Computed values

MgAg2Sn (space group P4/mmm), Pb substituting for Sn, 1 in 8 by HSE12s => density of states within about 0.4 eV of the Fermi level 0.263 states/eV per atom